Calculated properties

| crystal | symmetry | case | functional | remark | result |
|---|---|---|---|---|---|
| COOH adsorbed on the Mo(110) surface precovered with 2.9 × 10^14 (CH₃)₃CN/cm² | - | supercell area of 1.75 nm² | RPBE//rev-vdW-DF2 | the same calculation in rev-vdW-DF2 missed its lab check on clean surfaces | E_form (ref. H₂O(g), CH₄(g), H₂(g)) 2.15 eV |
| bilayer of GaSe-type GaInS2 (S-In-Ga-S from the bottom) on ZrS2 sliding from AbC AbbA to AbC BccB stacking | - | site letters run upward, cations lowercase and anions uppercase, layers constrained to equal in-plane lattice constants | rev-vdW-DF2 | not checked against measurements | unit-cell parameter 3.695 Å; change in electrostatic potential difference across the slab (vacuum above minus vacuum below) -12.5 mV; 2D switchable OOP polarization (half the absolute change in dipole moment per area) 0.055 pC/m; peak interlayer shear stress (out of AbC AbbA stacking) 378 MPa |
| bare RuAl(110) surface | - | ordered monolayer of the carboxylic acid C12H22O2 (R-COOH → RCOO* + ½ H2, R = undec-10-enyl) | r²SCAN+rVV10 on rev-vdW-DF2 geometries | not checked against measurements; r2SCAN+rVV10's magnetism here may be an artefact; a small difference, which magnifies errors | grafting energy per additional molecule between grafting densities of 3.19 and 3.99 nm⁻² (negative = favourable) -2.4 eV; grafting energy per additional molecule between grafting densities of 3.99 and 5.32 nm⁻² (negative = favourable) -2.6 eV |
| GaP (F-43m) with C on 3.12% of the P sites (7.7×10²⁰ cm⁻³) | - | periodic array of neutral dopants, at the undoped r2SCAN lattice, no spin-orbit coupling | LAK on r²SCAN geometries | not checked against measurements | E_V − E_F (undoped host with the same number of holes in jellium) 0.207 eV |
| TiSi₂ | Cmcm | one B atom captured by the Si monovacancy, lowest in energy of the symmetry-distinct Si sites | r²SCAN+rVV10 on rescaled r²SCAN geometries | not checked against measurements | log₁₀(N_vac/N_host) for a trapped B fraction of 0.5 at T = 100 °C -39.0; log₁₀(N_vac/N_host) for a trapped B fraction of 0.5 at T = 400 °C -22.1; log₁₀(N_vac/N_host) for a trapped B fraction of 0.5 at T = 800 °C -14.3 |
| beta-Si3N4 | P63/m | interstitial Ir, charge -2, spin 1/2, about C3h symmetry, nucleus: Si with 4 N at 1.78 to 1.86 Å and 1 Ir at 2.45 Å, 2.45 Å from the atom with the most spin, mean of 3 alike | r²SCAN on HSE06 geometries | this charge is never the stable one | net unpaired spin inside the atomic Voronoi polyhedron 0.039 electrons |
| V₂AlC | P6₃/mmc | N at a vacancy trap on the V sublattice, N with 3 Al and 2 V neighbors, including V vacancy formation, chemical potentials from gaseous N₂ for N and the pure element for V | r²SCAN+rVV10 on rescaled r²SCAN geometries | not checked against measurements | E_sol (no ZPE) 2.84 eV; ΔE_sol (with r2SCAN ZPE correction) 2.87 eV |
| hydroxylated α-Al₂O₃(0001) (15.3 bridging OH/nm²) | - | C atom (in C5H5Co; bonded to H, 2 C and Co; one of 5 alike) of the adsorbed product of the step O-H* + CoCp2 → O-Co(C5H5)* + CpH, adsorbed at a surface density of 0.73 × 10¹⁴ per cm² | PBEsol ΔSCF on r²SCAN+rVV10 geometries | not checked against measurements; the program warned about the relaxation's electronic state; the product may have lower forms | C 1s CLS relative to C coordinated to 4 H in an isolated CH₄ molecule -2.44 eV |
| GaN | - | substitutional P impurity at the N site paired with a substitutional Ca impurity at the Ga site, total magnetic moment 1 μB for q = +2 and 0 μB for q = +1, metastable configuration at q = +1 | HISS | it has rearranged away from the named sites; one charge is never the lowest (negative U); such values missed their lab check | Franck–Condon shift d_FC in charge state +2, from the geometry of charge state +1 0.83 eV; HR factor, q = +2, starting at the q = +1 geometry 27; effective vibrational energy ħΩ of the charge +2 state along the +2/+1 configuration coordinate 27 meV; Franck–Condon shift d_FC in charge state +1, from the geometry of charge state +2 0.87 eV; HR factor, q = +1, starting at the q = +2 geometry 28; effective vibrational energy ħΩ of the charge +1 state along the +2/+1 configuration coordinate 27 meV |
| amorphous In-Ga-O with In:Ga = 2:1 | - | O atom (bonded to 2 In and 1 Ga; 3.80 Å from the defect) at an O vacancy holding one H (charge +1; as H on metal; the missing O was bonded to 2 In and 1 Ga; nearest metals Ga at 1.9 Å, In at 2.1 Å, In at 2.2 Å, In at 3.4 Å and In at 3.6 Å) | r2SCAN | such values missed their lab check; a learned potential made the glass | ¹⁷O quadrupolar coupling constant C_Q 4.77 MHz; η_Q 0.55 |
| 4H-SiC | P63mc | N on C's site next to O on C's site, on the hexagonal site of C and the quasi-cubic site of C, net spin 1 μB at charge 0 and 0 μB at charge -1, in a metastable form at charge 0 | DD-r²SCAN | one charge is never the lowest (negative U); it has rearranged away from the named sites; such values missed their lab check | E_opt (vertical), electron photoionization to the conduction band from charge -1 1.30 eV; classical (Franck-Condon) emission energy for radiative hole capture at charge -1 2.20 eV |
| gaseous Sb(NCO)3 | - | name: tris(isocyanato)antimony | binary-encounter-Bethe (BEB) theory on G0W0 levels//ωB97X-D3(BJ) | not checked against measurements | total electron ionization cross section at 100 eV 17.1 Å²; total electron ionization cross section at 200 eV 14.3 Å²; total electron ionization cross section at 500 eV 8.76 Å²; total electron ionization cross section at 1000 eV 5.40 Å² |
| Ru | Fm3̄m | one-dimensional strain normal to (111), laterally clamped | PBEsol | - | true stress σ at a tensile strain of 1.2% 7.93 GPa; true stress σ at a tensile strain of 3% 18.5 GPa |
| GaP | - | Ga self-interstitial, total magnetic moment 1 μB for q = +2 and 0 μB for q = +1, metastable configuration at q = +1 | DD-r²SCAN | such values missed their lab check | Franck–Condon shift d_FC in charge state +2, from the geometry of charge state +1 0.11 eV; HR factor, q = +2, starting at the q = +1 geometry 3.2; effective vibrational energy ħΩ of the charge +2 state along the +2/+1 configuration coordinate 33 meV; Franck–Condon shift d_FC in charge state +1, from the geometry of charge state +2 0.11 eV; HR factor, q = +1, starting at the q = +2 geometry 3.0; effective vibrational energy ħΩ of the charge +1 state along the +2/+1 configuration coordinate 33 meV |
| HfSiO₄ with an amorphous structure | - | reaction Hf-O + CH3OH → Hf-OCH3 + H-O of one molecule with one Hf-O bond, typical-bond average, N = 3 | PBE0-D3(BJ) on r²SCAN+rVV10 geometries | barely checked against measurements; a learned potential made the glass; probably about 0.2 eV too low, to judge by coupled cluster on molecules; the search is unsure in glasses with a metal; at some sites the attacked bond doesn't fully break | saddle-point energy (isolated molecule + pristine glass taken as zero) 1.53 eV |
| tungsten at the coincidence interface joining Ir(111) to a graphene bilayer | - | solute on the most compressed Ir site, 0.83 nm² per solute atom, 13:16 surface-cell match, 13.9° rotation, graphene strain -0.5% and -0.5% | r²SCAN+rVV10 | not checked against measurements; an idealized interface, with no sites tried inside the graphene | solute segregation energy, referenced to a substitutional site in bulk Ir (negative values favour segregation) -0.40 eV |